Simulation summary

According to PBE, rhombohedral vanadium telluride V₂Te₃ (space group R-3) (-1% biaxial strain in the (0001) plane) has an a of 6.786 Å, a unit cell dimension c of 18.66 Å, a ρ_calc of 6.488 g/cc, a mean NN distance of 2.751 Å, a shortest V–X distance (X in the first shell) of 2.749 Å and a first-shell V bond distance (max.) of 3.096 Å.
According to PBEsol, monoclinic ordered Hf₀.₅Zr₀.₂₅Ti₀.₂₅O₂ (space group P2) (-2% biaxial strain in the (001) plane) has an a of 5.438 Å, a b of 5.445 Å, a unit cell dimension c of 5.961 Å, a ρ_calc of 6.589 g/cc, a mean NN distance of 1.975 Å and a shortest Ti–X distance (X in the first shell) of 1.926 Å.
At the PBEsol level, monoclinic ordered In₀.₅Ga₀.₅N (space group Cm) shows an a of 12.33 Å, a b of 3.347 Å, a unit cell dimension c of 5.840 Å, a ρ_calc of 6.621 g/cc, a mean NN distance of 1.999 Å and a conventional unit cell angle β of 117.8 deg.
At the PBEsol level, orthorhombic ordered W₅Ge₀.₅Si₂.₅ (space group Fmm2) (+2.4% uniaxial strain along [010]) shows an a of 4.907 Å, a b of 13.92 Å, a unit cell dimension c of 13.56 Å, a ρ_calc of 14.71 g/cc, a mean NN distance of 2.519 Å and a shortest Si–X distance (X in the first shell) of 2.454 Å.
According to PBE+D3(BJ), monoclinic SnPt₃SSe₇ (space group Pm) has an a of 6.521 Å, a b of 3.769 Å, a unit cell dimension c of 10.21 Å, a ρ_calc of 8.529 g/cc, a mean NN distance of 2.518 Å and a conventional unit cell angle β of 90.46 deg.
According to PBE, monoclinic Hf₄Zr₂C₃N₃ (space group Cm) (+1.2% biaxial strain in the (010) plane) has an a of 17.18 Å, a b of 3.250 Å, a unit cell dimension c of 5.732 Å, a ρ_calc of 10.73 g/cc, a mean NN distance of 2.289 Å and a shortest Zr–X distance (X in the first shell) of 2.296 Å.
When unstrained BaTiO3 (P4mm) is measured, the density is 6.02 g/cm³ (300 K). When unstrained BaTiO3 (perovskite, P4mm) is measured, a = 3.992 Å. According to PBEsol, tetragonal BaTiO3 (space group P4mm) (-1% biaxial strain in the (001) plane) has an a of 3.928 Å, a unit cell dimension c of 4.129 Å, a ρ_calc of 6.078 g/cc, a mean NN distance of 2.077 Å, a shortest Ti–X distance (X in the first shell) of 1.831 Å and a first-shell Ti bond distance (max.) of 2.298 Å.
At the r²SCAN level, monoclinic palladium platinum nickel silicide PdPt₂NiSi₄ (space group Pm) shows an a of 5.458 Å, a b of 3.515 Å, a unit cell dimension c of 5.944 Å, a ρ_calc of 9.723 g/cc, a mean NN distance of 2.374 Å and a conventional unit cell angle β of 90.06 deg.
At the PBEsol level, trigonal Al₂NP (space group P3m1) shows an a of 3.457 Å, a unit cell dimension c of 5.775 Å, a ρ_calc of 2.749 g/cc, a mean NN distance of 2.025 Å, a shortest N–X distance (X in the first shell) of 1.898 Å and a first-shell N bond distance (max.) of 2.051 Å.
According to PBEsol, tetragonal ordered Ba₀.₅Sr₀.₅Si₂ (space group I-4m2) (+1.5% biaxial strain in the (001) plane) has an a of 4.565 Å, a unit cell dimension c of 13.85 Å, a ρ_calc of 3.882 g/cc, a mean NN distance of 2.638 Å, a shortest Si–X distance (X in the first shell) of 2.311 Å and a first-shell Si bond distance (max.) of 2.543 Å.
According to PBE, hexagonal Ca₂Ni₁₂As₄P₃ (space group P-6) has an a of 9.268 Å and a unit cell dimension c of 3.757 Å.
As measured, LiBi (P4/mmm) has a = 3.361, c = 4.24 Å (α, L1_0) and a density of 7.43 g/cm³ (tetragonal, X-ray). At the PBE level, CuAu-type LiBi shows an a of 3.352 Å, a unit cell dimension c of 4.298 Å, a ρ_calc of 7.426 g/cc and a mean NN distance of 3.199 Å.
According to PBEsol, monoclinic cobalt boride Co₄B₃ (space group C2/c) has an a of 6.241 Å, a b of 4.845 Å, a unit cell dimension c of 7.566 Å, a ρ_calc of 7.925 g/cc, a mean NN distance of 1.946 Å and a conventional unit cell angle β of 100.8 deg.
According to PBE+U, rhombohedral bismuth indium manganese oxide BiInMn₂O₆ (space group R3) has an a of 5.485 Å and a unit cell dimension c of 14.30 Å.
At the PBEsol level, rhombohedral ordered In₀.₅Ga₀.₅As₀.₇₅Sb₀.₂₅ (space group R3m) shows an a of 4.227 Å, a unit cell dimension c of 41.74 Å, a ρ_calc of 5.519 g/cc, a mean NN distance of 2.544 Å, a shortest As–X distance (X in the first shell) of 2.461 Å and a first-shell As bond distance (max.) of 2.615 Å.
At the PBE level, hexagonal ordered Cs₀.₅Rb₀.₅MgCl₃ (space group P-6m2) shows an a of 7.342 Å, a unit cell dimension c of 6.244 Å, a ρ_calc of 2.732 g/cc and a mean NN distance of 2.747 Å.
At the r²SCAN level, Sc2GaAlO6 (space group Cm) shows an a of 11.80 Å, a b of 3.055 Å, a unit cell dimension c of 6.359 Å, a ρ_calc of 4.279 g/cc, a mean NN distance of 1.920 Å and a conventional unit cell angle β of 106.9 deg.
At the PBE+U level, triclinic Ag₂Cr₅Ge₄O₁₄ (space group P1) shows an a of 6.240 Å, a b of 8.206 Å and a unit cell dimension c of 8.404 Å.
According to PBE+U, monoclinic Ni₂Ga₆B₄O₁₇ (space group Cm) has an a of 15.57 Å, a b of 5.860 Å, a unit cell dimension c of 11.07 Å and a conventional unit cell angle β of 134.6 deg.
According to PBE, monoclinic ordered Hf₀.₂₅Zr₀.₂₅Ti₀.₅Si₂ (space group Cm) (-0.5% biaxial strain in the (001) plane) has an a of 7.199 Å, a b of 7.206 Å, a unit cell dimension c of 7.343 Å, a ρ_calc of 5.307 g/cc, a mean NN distance of 2.528 Å and a shortest Si–X distance (X in the first shell) of 2.400 Å.
Experimentally, LiNO3 (R-3c) has a = 4.692, c = 15.206 Å (calcite type (NaNO3 structure), hexagonal cell, 293 K) and a density of 2.38 g/cm³ (given as specific gravity). At the PBEsol level, rhombohedral lithium nitrate (space group R-3c) shows an a of 4.688 Å, a unit cell dimension c of 14.89 Å, a ρ_calc of 2.424 g/cc, a mean NN distance of 1.435 Å, a shortest O–X distance (X in the first shell) of 1.260 Å and a first-shell O bond distance (max.) of 1.260 Å.
According to PBEsol, trigonal ordered Ge₀.₂₅Si₀.₇₅O₂ (space group P3) (+1.2% biaxial strain in the (0001) plane) has an a of 5.144 Å, a unit cell dimension c of 8.728 Å, a ρ_calc of 2.365 g/cc, a mean NN distance of 1.626 Å, a shortest Ge–X distance (X in the first shell) of 1.719 Å and a first-shell Ge bond distance (max.) of 1.738 Å.
At the PBEsol level, rhombohedral Mo₂Si₅C₇ (space group R3m) (at 8 GPa) shows an a of 3.054 Å, a unit cell dimension c of 55.13 Å, a ρ_calc of 4.657 g/cc, a mean NN distance of 1.888 Å, a shortest Si–X distance (X in the first shell) of 1.863 Å and a first-shell Si bond distance (max.) of 1.889 Å.
At the PBEsol level, Li2IrReO6 (space group R3) shows an a of 5.063 Å, a unit cell dimension c of 13.32 Å, a ρ_calc of 8.229 g/cc, a mean NN distance of 1.920 Å, a shortest Li–X distance (X in the first shell) of 1.935 Å and a first-shell Li bond distance (max.) of 1.943 Å.